Calculated properties

- bare Cu(111), trimethylaluminium adsorbed on a full inhibitor layer of butanethiol (bound by BuSH → C4H9S* + ½ H2; 6.1 per nm²), 1.48 nm² cell: r²SCAN+rVV10 nearest-neighbor distance from the molecule's Al to inhibitor H 3.22 Å, height of the precursor Al atom above the topmost heavy atom of the undisturbed layer 3.1 Å, Bader net charge of the adsorbate 0.00 e